formula  system  theory  remark  ΔE_diss(0 K) [eV]
gas-phase dissociation SiMe2I2⁻ → SiMe2I⁻ + I  -  ωB97M-V//ωB97X-D3(BJ)  not checked against measurements  2.11
gas-phase dissociation GeMeF2⁺ → GeF2 + CH3⁺  -  ωB97M-V//ωB97X-D3(BJ)  not checked against measurements  2.43
gas-phase dissociation HfCp2(OH)⁻ → HfCp(OH) + Cp⁻  -  ωB97M-V//ωB97X-D3(BJ)  not checked against measurements; spin-contaminated; more diffuse functions might bind the anion more; the ion is at best metastable  2.49
gas-phase dissociation InF3(py)⁻ → InF2(py) + F⁻  py: pyridine  ωB97M-V//ωB97X-D3(BJ)  not checked against measurements  2.79
gas-phase dissociation Ga(CH2tBu)Cl2⁺ → Ga(CH2tBu)Cl⁺ + Cl  -  ωB97M-V//ωB97X-D3(BJ)  not checked against measurements  1.44
the gas-phase dissociation MoBr5⁻ → MoBr4 + Br⁻  -  ωB97M-V//ωB97X-D3(BJ)  not checked against measurements  2.17
gas-phase dissociation Si(OMe)4⁺ → Si(OMe)3 + OCH3⁺ (rearranged)  -  ωB97M-V//ωB97X-D3(BJ)  not checked against measurements  2.90
the gas-phase dissociation GaH2(OMe)⁻ → GaH2⁻ + OCH3  -  ωB97M-V//ωB97X-D3(BJ)  not checked against measurements  2.98
the gas-phase dissociation TaO2H⁺ (rearranged) → TaO2⁺ + H  -  ωB97M-V//ωB97X-D3(BJ)  not checked against measurements  3.82
gas-phase dissociation BF3(OMe2)⁺ (in loosely held pieces) → BF3 + Me2O⁺  -  ωB97M-V//ωB97X-D3(BJ)  not checked against measurements  0.15
gas-phase dissociation MoCp(allyl)(CO)2⁻ (rearranged) → MoCp(CO)2⁻ + allyl  -  ωB97M-V//ωB97X-D3(BJ)  not checked against measurements  2.16
the gas-phase dissociation CH2CN⁻ → CHCN + H⁻  parent molecule: cyanomethyl radical  ωB97M-V//ωB97X-D3(BJ)  not checked against measurements  5.18
gas-phase dissociation Mo(NtBu)(NMe2)2⁺ → Mo(NtBu)(NMe2) + NMe2⁺  -  ωB97M-V//ωB97X-D3(BJ)  not checked against measurements; a ground state's spin is unsure; the ion is taken intact, though it has a lower isomer  6.26
gas-phase reaction ICl⁻ → I⁻ + Cl  -  ωB97M-V//ωB97X-D3(BJ)  not checked against measurements  1.60
gas-phase dissociation InMe(O2CH)⁻ → In(O2CH)⁻ + CH3  -  ωB97M-V//ωB97X-D3(BJ)  not checked against measurements  2.36
the gas-phase dissociation Hf(EtCp)(NMe2)3⁺ → Hf(EtCp)(NMe2)2⁺ (rearranged) + NMe2  -  ωB97M-V//ωB97X-D3(BJ)  not checked against measurements  2.10
gas-phase dissociation ScCl2(OiPr)⁻ → ScCl(OiPr)⁻ + Cl  -  ωB97M-V//ωB97X-D3(BJ)  not checked against measurements  5.47
gas-phase dissociation MoO2Cl(NEtMe)⁺ → MoO2(NEtMe) + Cl⁺  -  ωB97M-V//ωB97X-D3(BJ)  not checked against measurements; the ion is at best metastable  8.32
the gas-phase dissociation CF3CHO⁺ → CF3 + HCO⁺  parent molecule: trifluoroacetaldehyde  ωB97M-V//ωB97X-D3(BJ)  not checked against measurements  0.73
Cu(OH)⁺ + F dissociation pathway of isolated CuF(OH)⁺  -  ωB97M-V//ωB97X-D3(BJ)  not checked against measurements; a ground state's spin is unsure  1.94
the gas-phase dissociation SiH(NMe2)2⁻ → SiH(NMe2)⁻ + NMe2  -  ωB97M-V//ωB97X-D3(BJ)  not checked against measurements  3.21
the gas-phase dissociation SiMe(OMe)⁺ → Si(OMe) + CH3⁺  -  ωB97M-V//ωB97X-D3(BJ)  not checked against measurements  5.03
gas-phase dissociation ZnMe(SiCl3)⁻ → ZnMe + SiCl3⁻  -  ωB97M-V//ωB97X-D3(BJ)  not checked against measurements  0.80
the gas-phase dissociation AlH2(NCO)⁺ → AlH(NCO)⁺ + H  -  ωB97M-V//ωB97X-D3(BJ)  not checked against measurements  0.28